First-principles data

Compound & Symmetry & System & Method & Remark & Result \\
\hline
Al2GeTe & I-42d & - & r2SCANh & - & computed band gap 1.77 eV \\
Hf4AlC2N & P6_3/mmc & - & DFT (r2SCAN) & - & volume 14.2 Å³ per atom \\
Mg3Ga2Ge3 & Pnma & (001) surface & DFT (r2SCAN) & - & surface energy 0.65 J/m² \\
PrCuS2 & P2_1/c & - & derived from a search for surface states (r2SCAN+rVV10) & may differ on a face or cut of like energy; 4f levels left out & share of the crystal's semilocal gap that the face keeps 96 % \\
Al2Mo3O12 & Pbcn & - & hybrid DFT (HSE06) & - & formation energy -2.31 eV per atom \\
RhIn3 & P4_2/mnm & (111) surface & RPBE & - & adsorption energy of CO by RPBE -1.48 eV; adsorption energy of COOH by RPBE -0.63 eV; adsorption energy of CO less that of COOH by RPBE -0.86 eV \\
ordered K0.5Na1.5Al2S3 & C2/m & - & r2SCAN+rVV10 & - & formation energy -1.29 eV per atom \\
Sc3GaN & Pm-3m & - & DFT (r2SCAN) & - & phonon-limited resistivity at 300 K along the best direction in r2SCAN 22.03 μΩ cm; ratio of the highest to the lowest resistivity by direction in r2SCAN 1.00; phonon-limited resistivity at 77 K by Ziman's formula in r2SCAN 1.85 μΩ cm; rise of the phonon-limited resistivity with temperature at 300 K in r2SCAN 0.418 % per K; Drude lifetime of the electrons at 300 K in r2SCAN 23.0 fs; plasma energy in r2SCAN 3.11 eV \\
Ag16Cu8PdO4(PO4)7 & P1 & - & DFT (r2SCAN) & the magnetic order is undecided & largest atomic moment 0.43 μB; magnetisation 0.01 T; lead of parallel spins over the best other order -21 meV per magnetic atom \\
CaAuGe & Pnma & - & DFT (r2SCAN) & - & computed band gap 0.00 eV \\
Hf12TiN7F & P1 & spin-unpolarized & DFT (r2SCAN) & - & density 12.80 g/cm³; cohesive energy 6.92 eV/atom; states at Fermi level 0.561 per eV per atom \\
AgCuZnSiTe4 & I-4 & - & HSE06+D3 & - & computed least direct gap 1.86 eV; computed band gap with spin-orbit coupling 1.57 eV; density 5.98 g/cm³; energy above competing phases -5 meV/atom \\